Calculated properties

Crystal & Space group & System & Functional & Remark & E_surf [J/m2] & lab value \\
\hline
chalcopyrite zinc silicon phosphide & I-42d & (110) surface plane, film thickness 13.4 Å & PW91 & doubtful: it includes the strain energy of another functional's geometry & 0.83 & - \\
tetragonal Al4 Cu1 Pt1 & I422 & (100) surface plane, film thickness 6.1 Å & SevenNet-0 (machine-learned potential) & - & 1.09 & - \\
InBP2 & R3m & (11-20) surface, 7.3 Å film & LDA & doubtful: it includes the strain energy of another functional's geometry & 0.36 & - \\
Zn3SSe2 & P3m1 & (11-20) surface, 6.0 Å film & PBE & - & 0.35 & - \\
ZrTiN & Cmmm & (010) surface, 7.7 Å film & SevenNet-l3i5 (machine-learned potential) & - & 1.47 & - \\
rhombohedral ordered Mg0.25Cd0.75Te & R3m & (11-20) surface plane, film thickness 11.5 Å & PBEsol & - & 0.30 & - \\
vacancy-ordered double perovskite cesium tellurium chloride & - & (111) surface plane, film thickness 6.2 Å & PBE & - & 0.05 & - \\
cubic Ag1 Ba2 Sb1 & Fm-3m & (110) surface plane, film thickness 11.6 Å & PW91 & doubtful: it includes the strain energy of another functional's geometry & 0.41 & - \\
tetragonal C1 Mo2 N1 Ti2 & I-4m2 & (100) surface plane, film thickness 4.2 Å & PET-OMAD-S (machine-learned potential) & - & 2.06 & - \\
tetragonal Hf1 N3 Zr2 & I4/mmm & (110) surface plane, film thickness 9.2 Å & LDA & doubtful: it includes the strain energy of another functional's geometry & 1.99 & - \\
alumotantite (aluminum tantalate) & - & (010) surface plane, film thickness 11.3 Å & PBEsol & - & 1.34 & - \\
monoclinic ordered Cd0.5Zn0.5Te & Cm & (010) surface plane, film thickness 6.6 Å & PBE & doubtful: it includes the strain energy of another functional's geometry & 0.23 & - \\
GaVC2 & R3m & (11-20) surface, 4.9 Å film & LDA & doubtful: it includes the strain energy of another functional's geometry & 2.27 & - \\
orthorhombic Cd2 S2 Se1 Zn1 & Imm2 & (100) surface plane, film thickness 8.1 Å & WC & doubtful: it includes the strain energy of another functional's geometry & 0.45 & - \\
cubic Co2 Sn1 V1 & Fm-3m & (110) surface plane, film thickness 4.2 Å & MACE-MPA-0 (machine-learned potential) & - & 1.29 & - \\
ZnSiSb2 & R3m & (11-20) surface, 4.3 Å film & PET-OMAD-S (machine-learned potential) & - & 0.46 & - \\
tetragonal F1 P1 Sr1 Zn1 & P4/nmm & (100) surface plane, film thickness 8.1 Å & vdW-DF2 & doubtful: it includes the strain energy of another functional's geometry & 0.87 & - \\
KSbO3 & R-3 & (10-11) surface, 4.5 Å film & PBEsol & - & 0.58 & - \\
trigonal ordered Ga0.5Al0.5P0.5Sb0.5 & P3m1 & (11-20) surface plane, film thickness 6.2 Å & PET-OMAD-S (machine-learned potential) & - & 0.55 & - \\
B2 iron monoaluminide & - & (110) surface plane, film thickness 6.1 Å & PBE+rVV10L & doubtful: it includes the strain energy of another functional's geometry & 2.32 & - \\
tetragonal N2 Sc1 Y1 & P4/mmm & (110) surface plane, film thickness 9.5 Å & PET-OMat-S (machine-learned potential) & - & 0.92 & - \\
B1 hafnium carbide & - & (001) surface plane, film thickness 4.6 Å & LDA & doubtful: it includes the strain energy of another functional's geometry & 2.24 & HfC (phase not stated): mean surface energy 2.13 J/m² (1723 K, multiphase equilibrium) \\
orthorhombic Bi1 Sb1 Yb1 & Amm2 & (010) surface plane, film thickness 9.1 Å & PBE & - & 0.68 & - \\
tetragonal As2 Ca1 Co2 & I4/mmm & (101) surface plane, film thickness 3.7 Å & MACE-MPA-0 (machine-learned potential) & - & 1.02 & - \\
LiSc & P4/nmm & (100) surface, 6.4 Å film & r2SCAN & doubtful: it includes the strain energy of another functional's geometry & 0.85 & - \\
Nb3V & Pmma & (100) surface, 6.4 Å film & PET-OMat-S (machine-learned potential) & - & 2.24 & - \\
trigonal Al3 Cu2 & P-3m1 & (0001) surface plane, film thickness 15.2 Å & PBE & - & 1.15 & - \\
beta-silicon nitride & - & (0001) surface plane, film thickness 5.9 Å & PET-MAD-S 1.6 (machine-learned potential) & - & 2.89 & Si3N4 (phase not stated): mean surface energy 1.8 J/m² (clean powder surface) \\
tetragonal In1 Li1 O1 & P4/mmm & (110) surface plane, film thickness 6.4 Å & MACE-MPA-0 (machine-learned potential) & - & 0.59 & - \\
orthorhombic Al1 Ga2 P3 & Imm2 & (100) surface plane, film thickness 7.7 Å & SCAN & doubtful: it includes the strain energy of another functional's geometry & 0.96 & - \\
PtAu & P4/mmm & (110) surface, 10.1 Å film & EAM (force field) & - & 1.46 & - \\
tetragonal silicon disulfide & I-42d & (110) surface plane, film thickness 9.5 Å & PET-OMat-S (machine-learned potential) & - & 0.55 & - \\